| crystal | symmetry | functional | net spin moment [μ_B/atom] |
|---|---|---|---|
| tetragonal SrMnBiH | P4/nmm, #129 | HSE06 | 0.00 |